Simulation summary

At the r2SCAN meta-GGA level, H_i point defect near the interface of a-Al2O3 on a-Si3N4 (distance to interface 2 = 2.3 Å, in a-Si3N4, CN(N) = 1 at q = +1, CN(Al) = 1 and CN(Si) = 1 at q = -1) (remark: one site in one model; the H stays a proton, with its electrons on the stack's own atoms; its depth differs with its charge; the same calculation in HSE06 missed its lab check) shows an effective Hubbard correlation energy U of the defect at charge 0 of -3.49 eV.
At the G0W0@ωB97X-D3(BJ)//ωB97X-D3(BJ) level, gaseous GeH3(iBu) (name: isobutylgermane) shows an EB of occupied level 1 (numbered from the HOMO, degenerate levels grouped) of 10.6 eV, an EB of occupied level 2 (numbered from the HOMO, degenerate levels grouped) of 11.7 eV, an EB of occupied level 3 (numbered from the HOMO, degenerate levels grouped) of 12.0 eV, an EB of occupied level 4 (numbered from the HOMO, degenerate levels grouped) of 12.3 eV, an EB of occupied level 5 (numbered from the HOMO, degenerate levels grouped) of 12.7 eV and an EB of occupied level 6 (numbered from the HOMO, degenerate levels grouped) of 13.8 eV.
According to PBE0-D3(BJ)//ωB97X-D3(BJ), gas-phase ligand exchange between WO(CH3)3F and Al(CH3)3 to form WO(CH3)4 and Al(CH3)2F (remark: not checked against measurements; a lower saddle may exist) has a TS enthalpy at 298 K relative to separated reactants (singlet pathway, step 2 of 2) of -18.5 kJ mol⁻¹.
At the rev-vdW-DF2 level, SiHCl3(ads) → SiCl3(ads) + H(ads) on Si-terminated tetragonal MoSi2(112), C6H6-precovered at 1.8 nm⁻² (supercell area of 1.65 nm²) (remark: this method missed its lab check on clean surfaces' barriers; only an estimate, as no saddle converged) shows a transition-state energy relative to the adsorbed reactant of 0.50 eV.
At the RPBE//rev-vdW-DF2 level, the reaction AlH(CH3)2Cl* + RuCl3* → Al(CH3)2Cl* + RuHCl3* on Al/Ru-terminated RuAl(110) (remark: this method puts whole depositions too far uphill) shows a reaction energy relative to isolated adsorbed species, without coadsorbate interactions of -0.87 eV.
According to HSE06 on r2SCAN geometries, an O atom (bonded to 3 In and 1 Zn; 2.91 Å from the defect) at interstitial H (charge +1; as a hydroxyl; nearest metals Zn at 2.4 Å, Zn at 2.4 Å, In at 2.7 Å, In at 2.9 Å and Ga at 3.0 Å) in amorphous In-Ga-Zn oxide (In:Ga:Zn = 3:1:1) (remark: such values missed their lab check; a learned potential made the glass) has a ¹⁷O C_Q of -0.98 MHz.
According to ωB97M-V//ωB97X-D3(BJ), the gas-phase dissociation ZrPh(OMe)3⁻ → ZrPh(OMe)2⁻ + OCH3 (remark: not checked against measurements; a ground state's spin is unsure; the ion is at best metastable) has a dissociation energy (T = 0 K) of 4.48 eV.
According to CCSD(T)//ωB97X-D3(BJ), the gas-phase dissociative ionization e⁻ + AlCl2(NEt2) → AlCl(NEt2)⁺ + Cl + 2 e⁻ (remark: not checked against measurements) has a minimum energy thermochemically required for the reaction at 0 K of 11.59 eV.
According to r2SCAN meta-GGA, the Va_Ge–H_i complex in alpha-quartz germanium(IV) oxide (charge -1, C1 symmetry, local vibrational mode: the 5th highest of 5, mostly of atoms other than the defect's H and O, in a phonon gap) has a squared amplitude of the normalized mass-weighted eigenvector on a Ge atom 1.81 Å from the defect O of 0.30, a fraction of the mode's kinetic energy on a nearby O atom (larger contribution of 2 such atoms) of 0.16, a fraction of the mode's kinetic energy on a nearby Ge atom of 0.14, a squared amplitude of the normalized mass-weighted eigenvector on a nearby O atom (smaller value of 2 such atoms) of 0.08 and a fractional contribution of the defect's oxygen atom to the kinetic energy of the mode of 0.03.
According to ωB97M-V/C-PCM//B3LYP-D4, the cleavage of the Hf–O bond of the hafnium silicate cluster model HfF3-OSi(OH)3 by HF2⁻ in water (plus 3 explicit H2O, etchant conc. 1 M, route beginning with attachment of the incoming group to the metal) (remark: this method missed its lab check; in ωB97M-V/SMD it lies below a neighboring minimum, so is no barrier from that side; includes the metal's uptake of water; the metal may hold too few waters; forms with a further bridge, which can be much lower, were left out) has a Gibbs free energy of TS3 (H transfer) relative to the separated reactants at 25 °C of -184.8 kJ mol⁻¹.
At the LAK on r2SCAN geometries level, a Zn atom (bonded to 4 O; 3.80 Å from the defect) at an O vacancy holding one H (charge +1; as H on metal; the missing O was bonded to 1 In and 3 Zn; nearest metals In at 1.8 Å, Zn at 2.1 Å, Zn at 2.3 Å, Zn at 3.1 Å and Zn at 3.3 Å) in amorphous In-Zn mixed oxide with a molar In-to-Zn ratio of 1:1 (remark: such values missed their lab check; a learned potential made the glass; includes a lasting rearrangement of the glass) shows a ⁶⁷Zn quadrupolar coupling constant C_Q of 35.6 MHz.
At the binary-encounter-Bethe (BEB) theory on G0W0 levels//ωB97X-D3(BJ) level, gaseous SeH(NEtMe) (name: (ethylmethylamido)hydridoselenium) (remark: not checked against measurements) shows an electron-impact ionisation rate coefficient for Maxwellian electrons at kT = 2 eV of 6e-16 m³/s, an electron-impact ionisation rate coefficient for Maxwellian electrons at kT = 3 eV of 4.2e-15 m³/s, an electron-impact ionisation rate coefficient for Maxwellian electrons at kT = 5 eV of 2.5e-14 m³/s and an electron-impact ionisation rate coefficient for Maxwellian electrons at kT = 10 eV of 1.2e-13 m³/s.
At the r2SCAN+rVV10 level, CO adsorbed on the clean anatase TiO2(001) surface (molecularly adsorbed at 0.78 per nm²) (remark: the real surface's reconstruction is left out; the surface is metastable, as it has a lower form; a bond of the surface opens) shows a q_ads (Bader, net) of 0.14 e and a change in vacuum level on adsorption of 0.49 eV.
At the ωB97X-D3(BJ) level, the gas-phase protolysis PtClF(CO)2 + HF → PtF2(CO)2 + HCl shows an interatomic distance R(Pt-F) of the newly created bond in the first product of 1.92 Å, a first-product Mayer bond order for the newly created Pt–F bond of 0.69, a net atomic charge of Pt in the first product by Hirshfeld partitioning of 0.44 e, a distance between the newly bonded H and Cl atoms in the second product of 1.28 Å and a H–Cl Mayer bond order in the second product (new bond) of 0.99.
According to r2SCAN meta-GGA, a Ga atom (bonded to 4 O; 2.37 Å from the defect) at an O vacancy (charge +2; the missing O was bonded to 3 Ga; nearest metals Ga at 1.9 Å, Ga at 2.1 Å, Ga at 2.4 Å, Ga at 3.1 Å and In at 3.3 Å) in amorphous In-Ga mixed oxide with a molar In-to-Ga ratio of 1:2 (remark: such values missed their lab check; a learned potential made the glass) has a ⁷¹Ga QCC (C_Q) of 27.6 MHz and an electric field gradient asymmetry parameter of 0.36.
At the r2SCAN+rVV10//rev-vdW-DF2 level, the surface reaction Ir(CH2CHCH2)3_ads → Ir(CH2CHCH2)2(CH2CCH2)_ads + H_ads on Ir(111) with 5.6 × 10¹⁴ cm⁻² of preadsorbed NH (supercell area of 1.61 nm²) (remark: the same calculation in rev-vdW-DF2 missed its lab check on clean surfaces' barriers; the layer has a lower arrangement that the search missed; the search may have missed a lower arrangement of the layer; any barrier to entering the layer is left out) shows an ETS relative to the gas-phase reactant of -0.17 eV.